Calculated properties

compound  case  functional  remark  transition level above valence band of amorphous Hf0.5Zr0.5O2 (+1/0) [eV]
V_O–F complex near the a-Hf0.5Zr0.5O2/a-SiO2 interface  a-Hf0.5Zr0.5O2 side of interface 1, d = 0.3 Å  r2SCAN meta-GGA  one site in one model; a metastable level in HSE06; the same calculation in HSE06 missed its lab check  3.87